[HSE06] Fe6Ga2N (space group P4/mmm): maximum spin magnetic moment on a single atom = 2.830 Bohr magnetons
[r²SCAN] Mn5FePt2Ni8 (space group P-1, #2): average DOS within approximately ±0.4 eV of the Fermi level = 0.529 states/eV per atom, spin polarization around the Fermi energy = -39.97 %, maximum spin magnetic moment on a single atom = 3.794 Bohr magnetons
[SevenNet-l3i5 (machine-learned potential)] Li3NpO4 (space group Fmmm, #69): V/N = 11 A^3/atom
[LAK] CoNiGe2Si2 (space group R3m), at 7.5 GPa: calculated band gap = 0.0 eV
[PBEsol] ordered Rb0.25K0.75I (space group Cmmm, #65): electron effective mass m* = 0.32 m_e
[PBEsol] Ta5VCo10 (space group Immm, #71), (001)-plane biaxial strain: +3% (remark: doubtful): strain energy = 22.49 meV/atom
[r²SCAN] Lu6Ga2N (space group Fm-3m): average DOS within approximately ±0.2 eV of the Fermi level = 0.822 states/eV per atom, G_VRH = 46.55 GPa, Young's modulus (Voigt–Reuss–Hill average) = 115.5 GPa, C11 = 125.4 GPa, C12 = 48.86 GPa, C44 = 53.09 GPa
[r²SCAN] Mg2ScN (space group R-3m, #166), fixed Mg2InN cell: bulk elastic modulus = 74 GPa
[HISS] EuPt4Ag (space group F-43m) (remark: not the ground state): calculated band gap = 0.0 eV
[PBEsol] MnCo4Al2Ga (space group Pmmm, #47): longitudinal wave velocity of the polycrystalline aggregate = 6.636 km s⁻¹, polycrystalline shear wave velocity = 3.675 km s⁻¹, Debye temperature from elastic constants = 543.7 K
[MACE-MPA-0 (machine-learned potential)] AgCu (space group P21/m, #11): V/N = 15 A^3/atom
[HSE06] NaInBiH (space group P63mc): calculated band gap = 0.5 eV